compound & space group & case & functional & WF [eV] \\
\hline
ordered PdSi$_{0.5}$Ge$_{0.5}$ & Pmc2$_{1}$, orthorhombic & (0 1 0) surface plane, 18.5 Å slab & DFT (r2SCAN) & 4.34 \\
Hf$_{5}$Zr & P$\bar{6}$m2, hexagonal & (11$\bar{2}$0) surface plane, 9.5 Å slab & vdW-DF-cx & 2.72 \\
Sr$_{2}$CoH$_{6}$ & Fm$\bar{3}$m, cubic & (1 1 1) surface plane, 8.6 Å slab & DFT (PBE) & 1.34 \\
CoV$_{2}$Se$_{4}$ & C2/m, monoclinic & (0 1 0) surface plane, 5.0 Å slab & DFT (PBEsol) & 4.99 \\